Calculated properties

crystal, symmetry, functional, remark, maximum zone-center phonon frequency (no LO-TO splitting) [cm⁻¹]
Cu2Ag2Ru3, No. 107, SevenNet-0 (machine-learned potential), without LO-TO splitting, 294